Computed values

According to WC, TiNbSb [P4/nmm] (remark: doubtful: it includes the strain energy of another functional's geometry) has an energy relative to the I4mm phase of 14.19 meV atom⁻¹.
According to RPA@r2SCAN, MgPtGa [P6₃/mmc] has an energy relative to the I4mm phase of -64.49 meV atom⁻¹.